Computed values

Calculations on rhombohedral Ga$_2$PSb [#160] with GGA-PBEsol yield a volume of 24.2 Å^3/atom.
With WC, we obtain for tetragonal K$_4$GaBr$_5$ [#79] (+3% biaxial strain in the (001) plane) a calculated minimum direct band gap of 3.382 eV.
With r²SCAN, we obtain for YCu5Sb [P4/mmm] (on the lattice of YPd5Sb) a calculated band gap of 0.00 eV.
Calculations on monoclinic AlGaP$_2$O$_8$ [#5] with HSE06 yield a calculated band gap of 7.00 eV.
Calculations on rhombohedral Lu$_2$IrNi$_3$ [#166] with HSE06 yield an average DOS within approximately ±0.2 eV of the Fermi level of 0.516 states/eV per atom.
Calculations on tetragonal MnSnAl [#131] (on the lattice of MnGaAl) with r²SCAN (remark: doubtful; without LO-TO splitting) yield a highest-frequency Γ mode without LO–TO splitting of 401 cm⁻¹.
Calculations on tetragonal NiAgSn [#139] with r2SCAN+rVV10 yield an E$_{form}$ of 0.05 eV/atom.
Calculations on K2PbSe2O8 [R-3m] (-0.8% biaxial strain in the (11-20) plane) with r²SCAN yield a calculated minimum direct band gap of 4.772 eV.
Calculations on trigonal LaCuS$_2$ [#156] (+0.75% shear strain between [0001] and [1-100]) with HSE06 (remark: without LO-TO splitting) yield a highest-frequency Γ mode without LO–TO splitting of 311 cm⁻¹.
Calculations on tetragonal Na$_2$ZnGeTe$_4$ [#82] with PBEsol+D3(BJ) yield an average electron effective mass of 1.17 m0.
With optB88-vdW, we obtain for CaSc2Rh3 [P4/mmm] (remark: doubtful: it includes the strain energy of another functional's geometry) an E$_{form}$ of -0.88 eV/atom.
With r2SCAN+D4, we obtain for trigonal SrMgO$_2$ [#152] a lowest Γ-point phonon frequency excluding acoustic modes (imaginary reported as negative) of 63.63 cm⁻¹, an average electronic part of the relative permittivity of 3.129, a zero-frequency electronic refractive index (directional average) of 1.769 and a linear birefringence (e-ray index minus o-ray index) of 0.009.
Calculations on trigonal HgZn$_2$S$_2$Te [#156] with TASK yield a calculated minimum direct band gap of 0.862 eV.
Calculations on rhombohedral Ag$_3$TaSSe$_3$ [#160] with LDA yield a lowest Γ-point phonon frequency excluding acoustic modes (imaginary reported as negative) of 44.32 cm⁻¹, an average electronic part of the relative permittivity of 5.912, a zero-frequency electronic refractive index (directional average) of 2.432 and a linear birefringence (e-ray index minus o-ray index) of 0.028.
With CAM-B3LYP, we obtain for hexagonal AlIn$_2$GaO$_6$ [#187] a calculated minimum direct band gap of 7.095 eV.
Calculations on tetragonal calcium nickel nitride (CaNiN) [#131] with WC yield an average DOS within approximately ±0.2 eV of the Fermi level of 0.446 states/eV per atom.